- Ta2N in P-31m, B trapped at a vacancy of Ta, B next to 5 Ta and 2 N: r2SCAN shortest B-Ta distance 2.16 Å, shortest B-N distance 2.52 Å, distance of B from the nearest ideal Ta site (a vacated one) 1.89 Å